{"compound": "SrPdAgGe2", "space_group": "I-4m2", "system": "(101) surface, ending in Sr over Pd", "method": "r²SCAN", "WF [eV]": 2.10}
{"compound": "AuGeP(110) surface", "space_group": "C2", "system": "P termination above Au", "method": "r²SCAN", "WF [eV]": 5.04}
{"compound": "Hf3Ni4Sb4", "space_group": "I-42m", "system": "(001) surface, ending in half a plane of Ni over Sb", "method": "r²SCAN", "WF [eV]": 3.83}
{"compound": "Ge2SbS3(100) surface", "space_group": "P2_1/m", "system": "S termination above Ge", "method": "r2SCAN+rVV10", "WF [eV]": 4.85}
{"compound": "PdNb2Se2S4(20-1) surface", "space_group": "C2/m", "system": "S termination above Se", "method": "r2SCAN+rVV10", "WF [eV]": 5.68}
{"compound": "AgNiCa3(10-1) surface", "space_group": "P2_1/m", "system": "CaAg termination above Ca", "method": "r²SCAN", "WF [eV]": 3.01}
{"compound": "Ga3MgSr(101) surface", "space_group": "I-4m2", "system": "Sr termination above Ga", "method": "r²SCAN", "WF [eV]": 2.20}
{"compound": "InCuNiTi(111) surface", "space_group": "F-43m", "system": "a half-occupied layer of Cu termination above In", "method": "r²SCAN", "WF [eV]": 3.94}
{"compound": "Cu2La2GeSi(10-12) surface", "space_group": "P-6m2", "system": "CuGe termination above 2 La", "method": "r²SCAN", "WF [eV]": 3.34}
{"compound": "CoPt2", "space_group": "I4/mmm", "system": "(101) surface, ending in half a plane of Co over Pt", "method": "r²SCAN", "WF [eV]": 4.86}
{"compound": "Ga3Pd5(010) surface", "space_group": "Pbam", "system": "Pd termination above Ga", "method": "r²SCAN", "WF [eV]": 4.49}
{"compound": "skutterudite Ru4BaSb12(100) surface", "system": "BaSb4 termination above 4 Sb", "method": "r²SCAN", "WF [eV]": 4.03}
{"compound": "Ir3La(10-11) surface", "space_group": "R-3m", "system": "a half-occupied layer of La termination above Ir", "method": "r²SCAN", "WF [eV]": 2.99}
{"compound": "Co3Ga2Al", "space_group": "P4/mmm", "system": "(001) surface, ending in half a plane of Ga over Co and Al", "method": "r²SCAN", "WF [eV]": 4.52}
{"compound": "CsCl-type GaRu(110) surface", "system": "GaRu termination above GaRu", "method": "r²SCAN", "WF [eV]": 4.73}
{"compound": "Al7Au3Ho(01-12) surface", "space_group": "R-3c", "system": "Au termination above Al and Ho", "method": "r²SCAN", "WF [eV]": 4.16}
{"compound": "Au4CaSi2(110) surface", "space_group": "Cmmm", "system": "Ca termination above Au", "method": "r²SCAN", "WF [eV]": 2.91}
{"compound": "Zr5Si4(001) surface", "space_group": "P4_12_12", "system": "Zr termination above Si", "method": "r²SCAN", "WF [eV]": 4.07}
{"compound": "YZn12", "space_group": "I4/mmm", "system": "(110) surface, ending in half a plane of Zn over 2 Zn and 2 Zn", "method": "r²SCAN", "WF [eV]": 4.42}
{"compound": "RuZn3", "space_group": "I4/mmm", "system": "(001) surface, ending in 2 Zn over Zn", "method": "r²SCAN", "WF [eV]": 4.74}
{"compound": "NbTi5Sb2(100) surface", "space_group": "P-4m2", "system": "Ti termination above TiNbSb", "method": "r²SCAN", "WF [eV]": 3.30}
{"compound": "RhPdAgO4(001) surface", "space_group": "Imma", "system": "a half-occupied layer of Ag termination above 2 O", "method": "r²SCAN", "WF [eV]": 4.59}
{"compound": "δ3-MoN(10-11) surface", "system": "2 N termination above 4 Mo", "method": "r²SCAN", "WF [eV]": 3.78, "experiment": "MoN (phase not stated): work function = 5.33 eV (capacitor top electrode material)"}
{"compound": "Ru6WSc5(001) surface", "space_group": "Cmmm", "system": "3 Ru termination above Sc2W", "method": "r²SCAN", "WF [eV]": 3.93}
{"compound": "Ca2ZnAl3", "space_group": "Cm", "system": "(010) surface, ending in Ca2ZnAl3 over Ca2ZnAl3", "method": "r²SCAN", "WF [eV]": 3.70}
{"compound": "MgSr(100) surface", "space_group": "Pm-3m", "system": "Sr termination above Mg", "method": "r²SCAN", "WF [eV]": 2.71}
{"compound": "Au3LaGe(11-1) surface", "space_group": "Cm", "system": "a half-occupied layer of Au termination above Au and Ge", "method": "r²SCAN", "WF [eV]": 4.54}
{"compound": "CuPd2Mg(100) surface", "space_group": "Fm-3m", "system": "2 Pd termination above MgCu", "method": "r²SCAN", "WF [eV]": 4.41}
{"compound": "V3Te4(100) surface", "space_group": "C2/m", "system": "a half-occupied layer of V termination above Te", "method": "r²SCAN", "WF [eV]": 4.16}
{"compound": "Tm2Mo3Si4", "space_group": "P21/c", "system": "(001) surface, ending in Tm over 2 Si", "method": "r²SCAN", "WF [eV]": 3.57}
{"compound": "MgLaCa(101) surface", "space_group": "P4/nmm", "system": "a half-occupied layer of Mg termination above CaLa", "method": "r²SCAN", "WF [eV]": 3.05}
{"compound": "Zr9S2(110) surface", "space_group": "I4_1/amd", "system": "2 Zr termination above 2 Zr", "method": "r²SCAN", "WF [eV]": 3.43}